Simulation summary

Within r²SCAN, CuGa4Ir3La2 (P-4m2) is found to have a shear modulus of 17.5 GPa, a Young's modulus of 50.2 GPa, a Poisson ratio of 0.44, a density of 10.5 g/cm³, a hydrostatic bulk modulus of 130 GPa and a universal anisotropy index of 3.2.
Within r²SCAN, Sc3Se (Cmcm) is found to have a shear modulus of 47.5 GPa, a Young's modulus of 117 GPa, a Poisson ratio of 0.23, a density of 4.17 g/cm³, a hydrostatic bulk modulus of 72.2 GPa and a universal anisotropy index of 0.41.
Within r²SCAN, cryolite-type sodium hexafluorogallate is found to have a shear modulus of 28.9 GPa, a Young's modulus of 73.9 GPa, a Poisson ratio of 0.28, a density of 3.48 g/cm³, a hydrostatic bulk modulus of 54.7 GPa and a universal anisotropy index of 0.30.
Within r²SCAN, Ba2Ca2Mg15 (R-3m) is found to have a shear modulus of 19.3 GPa, a Young's modulus of 47.5 GPa, a Poisson ratio of 0.23, a density of 2.21 g/cm³, a hydrostatic bulk modulus of 29.3 GPa and a universal anisotropy index of 0.15.
SrZn3(CO3)4 (R32) was studied in r²SCAN, where its shear modulus equals 27.9 GPa, its Young's modulus equals 77.5 GPa, its Poisson ratio equals 0.39, its density equals 4.12 g/cm³, its hydrostatic bulk modulus equals 110 GPa and its universal anisotropy index equals 1.2.
Co4Ge6In (I-42m) was studied in r²SCAN, where its shear modulus equals 69.0 GPa, its Young's modulus equals 178 GPa, its Poisson ratio equals 0.29, its density equals 7.97 g/cm³, its hydrostatic bulk modulus equals 139 GPa and its universal anisotropy index equals 0.48.
Ti6PdAl (C2/m) was studied in r²SCAN, where its shear modulus equals 47.6 GPa, its Young's modulus equals 125 GPa, its Poisson ratio equals 0.32, its density equals 5.29 g/cm³, its hydrostatic bulk modulus equals 115 GPa and its universal anisotropy index equals 0.39.
ordered Mg0.2Zn0.8Rh (P4/mmm) was studied in r²SCAN, where its shear modulus equals 79.8 GPa, its Young's modulus equals 208 GPa, its Poisson ratio equals 0.30, its density equals 9.79 g/cm³, its hydrostatic bulk modulus equals 177 GPa and its universal anisotropy index equals 0.57.
Within r²SCAN, BNOSr (P21/c) is found to have a shear modulus of 39.9 GPa, a Young's modulus of 103 GPa, a Poisson ratio of 0.30, a density of 4.17 g/cm³, a hydrostatic bulk modulus of 77.1 GPa and a universal anisotropy index of 1.0.
Within r²SCAN, MgSi2SrZn (I-4m2) is found to have a shear modulus of 45.4 GPa, a Young's modulus of 110 GPa, a Poisson ratio of 0.21, a density of 3.75 g/cm³, a hydrostatic bulk modulus of 62.2 GPa and a universal anisotropy index of 0.08.
Rh6IrGa (P4/mmm) was studied in r²SCAN, where its shear modulus equals 136 GPa, its Young's modulus equals 350 GPa, its Poisson ratio equals 0.28, its density equals 13.2 g/cm³, its hydrostatic bulk modulus equals 269 GPa and its universal anisotropy index equals 0.19.
MnSbSe4 (C2/m) was studied in r2SCAN+rVV10, where its shear modulus equals 19.5 GPa, its Young's modulus equals 49.6 GPa, its Poisson ratio equals 0.27, its density equals 5.70 g/cm³, its hydrostatic bulk modulus equals 30.1 GPa and its universal anisotropy index equals 3.4.
Within r2SCAN+rVV10, PdS6Ta2 (C2/m) is found to have a shear modulus of 27.6 GPa, a Young's modulus of 69.7 GPa, a Poisson ratio of 0.26, a density of 6.25 g/cm³, a hydrostatic bulk modulus of 34.3 GPa and a universal anisotropy index of 4.9.
Within r²SCAN, AgBaGeIn2 (I4mm) is found to have a shear modulus of 26.7 GPa, a Young's modulus of 68.1 GPa, a Poisson ratio of 0.27, a density of 6.91 g/cm³, a hydrostatic bulk modulus of 50.4 GPa and a universal anisotropy index of 0.33.
Within r²SCAN, Au2GePd8 (C2/m) is found to have a shear modulus of 36.0 GPa, a Young's modulus of 101 GPa, a Poisson ratio of 0.40, a density of 12.9 g/cm³, a hydrostatic bulk modulus of 164 GPa and a universal anisotropy index of 5.3.
Within r2SCAN+rVV10, FeMoTe2 (P3m1) is found to have a shear modulus of 23.2 GPa, a Young's modulus of 59.0 GPa, a Poisson ratio of 0.27, a density of 7.28 g/cm³, a hydrostatic bulk modulus of 33.8 GPa and a universal anisotropy index of 4.0.
AlCaMg11 (C2/m) was studied in r²SCAN, where its shear modulus equals 26.8 GPa, its Young's modulus equals 65.4 GPa, its Poisson ratio equals 0.22, its density equals 1.81 g/cm³, its hydrostatic bulk modulus equals 39.2 GPa and its universal anisotropy index equals 0.14.
In3Mg2Y (Cmmm) was studied in r²SCAN, where its shear modulus equals 36.5 GPa, its Young's modulus equals 89.7 GPa, its Poisson ratio equals 0.23, its density equals 5.66 g/cm³, its hydrostatic bulk modulus equals 55.1 GPa and its universal anisotropy index equals 0.19.
Within r2SCAN+rVV10, La2RhS (Cmcm) is found to have a shear modulus of 31.6 GPa, a Young's modulus of 84.1 GPa, a Poisson ratio of 0.33, a density of 6.95 g/cm³, a hydrostatic bulk modulus of 82.4 GPa and a universal anisotropy index of 1.0.
Within r2SCAN+rVV10, ordered Ba2.5Sr0.5As2 (Immm) is found to have a shear modulus of 10.7 GPa, a Young's modulus of 28.5 GPa, a Poisson ratio of 0.34, a density of 4.36 g/cm³, a hydrostatic bulk modulus of 28.8 GPa and a universal anisotropy index of 1.3.
ordered ScGe0.5Si0.5 (P21/m) was studied in r²SCAN, where its shear modulus equals 71.2 GPa, its Young's modulus equals 173 GPa, its Poisson ratio equals 0.22, its density equals 4.27 g/cm³, its hydrostatic bulk modulus equals 102 GPa and its universal anisotropy index equals 0.63.
B2H10In2N2O18P4 (P-1) was studied in r²SCAN, where its shear modulus equals 32.8 GPa, its Young's modulus equals 83.9 GPa, its Poisson ratio equals 0.28, its density equals 3.11 g/cm³, its hydrostatic bulk modulus equals 59.9 GPa and its universal anisotropy index equals 0.90.
Within r²SCAN, Sr2MgPt4Zn3 (P-4m2) is found to have a shear modulus of 31.3 GPa, a Young's modulus of 84.5 GPa, a Poisson ratio of 0.35, a density of 9.88 g/cm³, a hydrostatic bulk modulus of 92.6 GPa and a universal anisotropy index of 0.23.
Within r²SCAN, InMg2N4Nb (Pmn21) is found to have a shear modulus of 58.7 GPa, a Young's modulus of 154 GPa, a Poisson ratio of 0.31, a density of 4.73 g/cm³, a hydrostatic bulk modulus of 134 GPa and a universal anisotropy index of 0.07.